{"compound": "glassy GeS₂", "system": "one HF molecule, lowest-energy site in one cell, centered 2.52 Å from the nearest atom of the pristine glass, shortest contact H–S 1.92 Å", "method": "PBE0-D3(BJ) on r²SCAN+rVV10 geometries", "remark": "not checked against measurements; a learned potential made the glass", "ΔE_sol (free gas → dissolved state, negative if exothermic) [eV]": -0.60}
{"compound": "Hf", "space_group": "#194", "system": "point defect Beᵢ", "method": "r2SCAN", "remark": "not checked against measurements", "heat of solution of Be from bulk beryllium [eV]": 1.76}
{"compound": "NbC", "space_group": "#225", "system": "point defect Mn(Nb)", "method": "PBEsol on r²SCAN geometries", "remark": "not checked against measurements; the ideal crystal is unstable in this method", "dissolution energy of Mn with elemental bulk Mn and Nb as reference states [eV]": 2.58}
{"compound": "WC", "space_group": "#187", "system": "point defect Au(C), chemical potentials bounded by the elemental phases or spontaneous vacancy formation, competing compounds not considered", "method": "r2SCAN", "remark": "not checked against measurements", "dissolution energy of Au from bulk Au (W-rich) [eV]": 9.51, "dissolution energy of Au from bulk Au (C-rich) [eV]": 9.97}